| Compound | Space group | System | Method | Result |
|---|---|---|---|---|
| Ba$_{3}$NiO$_{4}$ | R$\bar{3}$c | - | vdW-DF2 | computed widest band gap in the vicinity of the Fermi level 1.195 eV; computed highest occupied to lowest unoccupied eigenvalue gap 0.723 eV |
| Pt$_{3}$ZrTeSe$_{7}$ | P3m1 | neutral Te-on-Se antisite (site 6 of 7), supercell size: 36 atoms | GFN1-xTB (tight binding) | DOS within ~0.4 eV of E$_{F}$ 0.576 states/eV per atom |